Simulation summary

According to DFT (PBEsol), a (100)-oriented surface of In4Ag (space group I4/m) (3.4 Å thick) (remark: doubtful) has a N(E) within ~0.2 eV of EF of 0.695 states/eV per atom.
According to DFT (PBEsol), Sn3Ge4Se2Te5 (space group Cm) has a cell length a of 7.304 Å, a lattice parameter b of 4.217 Å and a lattice constant c of 24.45 Å.
At the DFT (r2SCAN) level, Pt2Zr2Mg (space group P4/mbm) shows a N(E) within ~0.4 eV of EF of 0.615 states/eV per atom.
At the r2SCAN+rVV10 level, a (010)-oriented surface of C54 Al2Ru (6.0 Å thick) (remark: doubtful: it includes the strain energy of another functional's geometry) shows a surface formation energy of 2.80 J/m^2.
At the hybrid DFT (HSE06) level, a (100)-oriented surface of Rb3O4F (space group I4/mmm) (10.1 Å thick) shows a calculated band gap of 0.00 eV.
According to PET-OMat-S+D3(BJ) (machine-learned potential), Bi3Au4Na2Rb6Sb (space group Cm) has a Hill-averaged shear modulus GH of 6.55 GPa, an E_VRH of 17.50 GPa, a highest Gamma-point phonon wavenumber of the calculated cell of 166.2 cm⁻¹, an enthalpy of mixing ΔH_mix from the Pm end members Rb3NaAu2Sb2 and Rb3NaAu2Bi2 of 1.717 meV per atom, a Poisson's ratio (Voigt–Reuss–Hill average) of 0.336 and an aggregate compressional wave velocity VP of 2.055 km s⁻¹.
At the hybrid DFT (HSE06) level, Fe_Ge (site 1 of 2) in YGe2NbO8 (space group I-4m2) (substitution level 1/6) shows a calculated gap between the highest occupied and lowest unoccupied levels of 0.000 eV and a maximum local spin moment of 3.521 μB.
According to DFT (LDA), the (100) surface of Na2PdSe2 (space group Cmc21) (5.5 Å film) (remark: doubtful: it includes the strain energy of another functional's geometry) has a surface formation energy of 0.95 J/m^2.
According to DFT (PBEsol), Al3Sc2Ge2 (space group C2/m) has a lowest ω_opt(Γ) (< 0 if imaginary) of 122.9 cm⁻¹.
According to DFT (r2SCAN), Sn2Pd2Y (space group P4/nmm) has a cell length a of 4.448 Å, a lattice constant c of 10.92 Å, a D_calc of 8.287 g cm⁻³, an average distance from each atom to its closest neighbor of 2.758 Å and a minimum distance between any two atoms of 2.560 Å.
According to PET-OMat-S (machine-learned potential), neutral v_Y in AgCrY2C (space group P4/mmm) (vs. pure elements, 30 atoms/cell) has a defect formation energy of 3.42 eV.
According to hybrid DFT (HSE06), a (10-11)-oriented surface of Sn3Ag2Au3 (space group P63/mcm) (11.2 Å thick) has an E_vac − EF of 4.43 eV.
At the hybrid DFT (HSE06) level, a neutral Zn vacancy in Cu3Zn (space group C2/m) (32-atom cell, Zn-rich) (remark: doubtful: it includes the strain energy of another functional's geometry) shows a defect formation energy of 1.28 eV.
According to DFT (PBEsol), Br_S in CdCs2S2 (space group Ibam) (substitution level 1/12) has a total spin moment per cell of 1 μB and a maximum local spin moment of 0.176 μB.
According to hybrid DFT (HSE06), Sn3Pt7 (space group C2/m) (remark: doubtful: it includes the strain energy of another functional's geometry) has a formation enthalpy of -0.51 eV atom⁻¹.
According to hybrid DFT (HSE06), B_Ga (site 1 of 3) in Al2Ga2PAs3 (space group Cm) (25% B doping) has a cell length a of 10.99 Å, a lattice parameter b of 7.787 Å, a lattice constant c of 9.558 Å, a ⟨dNN⟩ (dopant site, 4-fold coordination) of 2.116 Å and a volume change per atom of -6.107 %.
According to DFT (r2SCAN), a (001)-oriented surface of Pd5Se2 (space group C2/c) (8.2 Å thick) has an E_vac − EF of 4.91 eV.
At the DFT (r2SCAN) level, a (11-20)-oriented surface of AlGa2BAs4 (space group R3m) (5.8 Å thick) shows a surface formation energy of 0.65 J/m^2.
According to HISS, a two-dimensional (2D) nanosheet of Mo3W2S9Se (remark: doubtful) has a CBM depth below vacuum of 4.02 eV.
At the DFT (r2SCAN) level, Sc2S3 (scandium sesquisulfide) (space group Fddd) shows a calculated band gap of 1.38 eV. In the lab, it shows a band gap of 2.78 eV.
At the hybrid DFT (HSE06) level, orthorhombic copper germanium selenide shows a N(E) within ~0.4 eV of EF of 0.057 states/eV per atom.
According to DFT (r2SCAN), Si substituting for Sn in La5Sn3O (space group P63/mcm) (1 in 12) has a N(E) within ~0.4 eV of EF of 0.552 states/eV per atom.
According to SevenNet-l3i5 (machine-learned potential), C_B (6-fold site) in Ir3ZrB4 (space group P63/m) (substitution level 1/16) has a substitution energy of 1.67 eV.
According to DFT (LDA), Te substituting for Sb (site 3 of 3) in In2Al4As3Sb3 (space group P3m1) (1 in 12) (remark: doubtful: it includes the strain energy of another functional's geometry) has a substitution energy of -0.03 eV.
At the DFT (LDA) level, a (010)-oriented surface of Zn2CdRb2S4 (space group C2/m) (5.8 Å thick) shows a CBM depth below vacuum of 3.25 eV.
According to DFT (r2SCAN), In_Pb (site 2 of 2) in ordered PbSe0.5Te0.5 (space group C2/m) (substitution level 1/18) (remark: doubtful: the cells may differ in a second way, such as a distortion that only some of them made, so their differences needn't come from the stated change) has a cell length a of 7.762 Å, a lattice parameter b of 13.49 Å, a lattice constant c of 7.858 Å, a ⟨dNN⟩ (dopant site, 6-fold coordination) of 3.149 Å and a volume change per atom of 0.355 %.
According to optB88-vdW, a (100)-oriented surface of LaBaNO (space group Pca21) (3.7 Å thick) has an E_vac − E_VBM of 1.60 eV.
At the DFT (PBEsol) level, Zn2NiCo (space group Fm-3m) (remark: without LO-TO splitting) shows a top zone-centre optical mode of 264 cm⁻¹.
According to DFT (r2SCAN), the (010) surface of Zr3TiVN5 (space group Imm2) (4.4 Å film) (remark: not the ground state) has an average distance from each atom to its closest neighbor of 2.125 Å, a slab thickness between the outermost nuclei of 2.735 Å and a minimum distance between any two atoms of 2.108 Å.
According to r2SCAN+SOC, neutral v_P in BaGeP2 (space group I-42d) (vs. pure elements, 32 atoms/cell) (remark: doubtful: it includes the strain energy of another functional's geometry) has a defect formation energy of 1.41 eV.
According to PET-MAD-S 1.6 (machine-learned potential), Al2GaCuIr2Ti3 (space group Amm2) has a V/N of 14.9 Å³ per atom.
At the DFT (r2SCAN) level, a (11-20)-oriented surface of NiCo2Hf3Si3 (space group P3m1) (7.9 Å thick) shows an average distance from each atom to its closest neighbor of 2.350 Å, a slab thickness between the outermost nuclei of 6.326 Å and a minimum distance between any two atoms of 2.221 Å.